Computed values

| Crystal | Symmetry | System | Functional | Formation energy of a neutral Ni vacancy including the random phase approximation correction [eV] |
|---|---|---|---|---|
| tetragonal MgNiO2 | P4/mmm, #123 | neutral point defect V_Ni | r2SCAN+U with the RPA's correction | 3.27 |